First-principles data

formula  space group  system  functional  remark  luminescence band maximum for radiative capture of a hole by the defect with charge 0 [eV]
ordered Mg$_{0.25}$Zn$_{0.75}$Se  #215  Sb dopant on a Mg site (Sb$_\text{Mg}$), an ordered alloy  r2SCAN with HSE06 band edges  such peaks were too low in GaN  1.29
sphalerite (zinc sulfide)  -  Ti dopant on a Zn site (Ti$_\text{Zn}$)  r2SCAN with HSE06 band edges  such peaks were too low in GaN; this method missed its lab check on levels  1.56